Calculated properties

Task: estimate the scalar-relativistic ωB97M-V result for an isolated neutral Re–Os atom pair (lowest electronic state found, relative to the separated-atom limit) (remark: not checked against measurements; lacks spin-orbit coupling, which matters here).
Answer: pair potential V(r) at r = 1.1 Å 171.0 eV, pair potential V(r) at r = 1.2 Å 102.4 eV, pair potential V(r) at r = 1.3 Å 60.05 eV, pair potential V(r) at r = 1.4 Å 34.10 eV, pair potential V(r) at r = 1.5 Å 18.35 eV and pair potential V(r) at r = 1.6 Å 8.942 eV

Q: What does ωB97X-D3(BJ) give for the saddle point for the gas-phase MoCl2I2 + HI → MoClI3 + HCl protonolysis reaction (on the triplet surface)?
A: The imaginary frequency magnitude is 198 cm-1, the overall charge on the first reactant's atoms by Hirshfeld (stockholder) partitioning is 0.06 e and the fragment spin population of reactant 1 is 1.91.

Task: estimate the B3LYP-D4/C-PCM result for the third transition state in the aqueous oxidation of the Ge-Ge bond of Ge(OH)2-Ge on an edge of a ten-atom cage cut from germanium and capped with H, as on a (100) face (a cluster model of germanium) by peracetic acid (3 further explicit waters, etchant at 1 mol/L, multistep oxidation; at this point: 2 Ge-O bonds form, Ge-Ge breaks and O-O breaks).
Answer: distance between the central Ge and the leaving Ge 2.562 angstrom, imaginary frequency magnitude 460 cm-1, length of the partially formed Ge-O bond 3.246 angstrom and angle of the bond being formed to the leaving-group bond 93 °

Q: What does r2SCAN+rVV10 on r2SCAN geometries give for the recoil ejection of Al from the surface of clean Al(111) surface after addition of 10.9 O/nm² (Al launched straight out along the surface normal, 9×Al-Al + 3×Al-O bonds, 0.68 Å under the highest atom, A = 0.83 nm², T = 0 K) (remark: the same calculation in r2SCAN missed its lab check on differences between elements' cohesive energies)?
A: The unrelaxed binding energy of Al (cost of removal as a neutral atom, all atoms fixed) is 8.22 eV.

Task: estimate the DFT (r2SCAN) result for a Sn atom occupying a Si lattice site paired with the Na interstitial in quartz (SiO2) [P3_221, trigonal] (charge-state-specific ground-state geometry) (remark: not checked against measurements).
Answer: min eig(P_ij), elastic dipole tensor, q = +1, E_F − E_VBM = 0 (positive for expansion) 0.5 eV, second-largest principal value of the elastic dipole tensor P_ij at q = +1 with the Fermi level at the valence band edge (positive sign for expansion) 6.1 eV and maximum eigenvalue of the elastic dipole tensor P_ij for q = +1 and E_F = E_VBM (positive = expansive) 11.9 eV

Task: estimate the HISS result for an As dangling bond (backed by one Al, one Ga and one In) near the interface of Al2O3 on As-terminated In0.5Ga0.5As(001) (1.0 Å into the In0.5Ga0.5As from interface 2, the lower As-terminated (001) face of In0.5Ga0.5As against Al2O3, total charge -1, reaction: As-H → bare As + H in a nearby bond) (remark: one path at one site in one model; the bonds that change differ from those named; not checked against measurements).
Answer: activation barrier in the forward direction 0.96 eV, E_a,rev 0.89 eV and reaction energy ΔE_r (E_FS − E_IS) 0.07 eV

Q: What does PBEsol at r2SCAN's lattice give for C on O's site next to N on O's site in HfO2 [Pca21] (charge +1, at a 4-fold site of O, C1 symmetry)?
A: The carbon–nitrogen bond distance in the defect center is 1.331 angstrom.

Q: What does r2SCAN with semicore states give for an In atom (bonded to 4 O at 2.01 to 2.11 Å) in amorphous mixed oxide of indium, gallium and zinc in the atomic proportions 2:1:1 (defect-free quenched configuration #8) (remark: such values missed their lab check, which had only other elements; a learned potential made the glass)?
A: The ¹¹⁵In quadrupolar coupling constant C_Q is -207 MHz.

Task: estimate the hybrid DFT (HSE06) result for an Au atom occupying a Si lattice site in zinc-blende SiGe (alloy with ordered site occupancies, energetically preferred defect structure taken separately for each charge) (remark: the spin is unsure; not checked against measurements).
Answer: min eig(P_ij), elastic dipole tensor, q = -1, E_F − E_VBM = 0 (positive for expansion) -6.1 eV, second-largest principal value of the elastic dipole tensor P_ij at q = -1 with the Fermi level at the valence band edge (positive sign for expansion) 7.1 eV and maximum eigenvalue of the elastic dipole tensor P_ij for q = -1 and E_F = E_VBM (positive = expansive) 7.1 eV

Q: What does RPBE//rev-vdW-DF2 give for HCOOH* dissociation to HCO* + OH* on Ru(0001) with 1.3 chd/nm² preadsorbed (1.59 nm² cell, chd: 1,3-cyclohexadiene) (remark: the search may have missed a lower arrangement of the layer; any barrier to entering the layer is left out)?
A: The TS energy vs. gas-phase reactant is 0.49 eV.

Q: What does DFT (PBEsol) give for layered h-AlN (constrained flat) doped with 8.33 cat.% Si and with C on 8.33% of the anion sites (no applied stress, one SQS realization with cell contents Al44Si4C4N44) (remark: not checked against measurements)?
A: The relative energy (wurtzite phase = 0) is 234.9 meV per formula unit.

Task: estimate the ωB97X-D3(BJ) result for the transition state of the gas-phase protolysis SnCl4 + PH3 → Sn(PH2)Cl3 + HCl (singlet path).
Answer: imaginary frequency magnitude 1056 cm-1, length of the additional Cl-P bond between the two reactants 2.98 angstrom, Cl-P Mayer bond order (extra bond between the reactants) 0.14 and overall charge on the first reactant's atoms by Hirshfeld (stockholder) partitioning -0.31 e

Q: What does r2SCAN+rVV10 give for a B atom occupying a Te lattice site in sphalerite ZnTe?
A: The Bader charge of the B atom in charge state +1 is -0.34 e and the Bader charge of the B atom in charge state 0 is -0.39 e.

Task: estimate the r2SCAN with HSE06 band edges result for a N atom occupying an O lattice site in MgZnO2 [Pmc2_1, orthorhombic] (ordered alloy, lattice site 2a, coordination shell Mg ×2, Zn ×2 at avg. 1.98 Å, best-case growth for forming this defect, Δμ(N) = -1.03 eV, Δμ(O) = -3.28 eV w.r.t. the pure elements) (remark: the host itself is unstable; the chemical potentials are unsure; an unsure finite-size correction; not checked against measurements).
Answer: formation energy at the VBM for charge state +5 1.31 eV and formation energy at the VBM for charge state +3 0.65 eV

Task: estimate the B3LYP-D4/C-PCM result for the intermediate formed during F⁻-induced Sn–O scission of the SnO2 model cluster Sn(OH)F2-OSn(OH)3 in water (3 further explicit waters, etchant at 1 mol/L, a path on which the metal first binds the new group; at this point: with the bond whole and a new group other than water on the metal).
Answer: distance between the central Sn and the leaving O 2.138 angstrom

Task: estimate the TASK result for interstitial oxygen near the 4H-SiC(11-20)/SiO2 interface (0.4 Å from interface 2 on the a-SiO2 side, q = 0: 1 C + 2 Si neighbours, q = -2: 2 Si neighbours) (remark: one site in one model; its rebonding leaves an atom further out short of a bond; its depth differs with its charge; the same calculation in HSE06 missed its lab check).
Answer: defect level (0/-1) above E_V of 4H-SiC 1.15 eV and defect level (-1/-2) above E_V of 4H-SiC 1.57 eV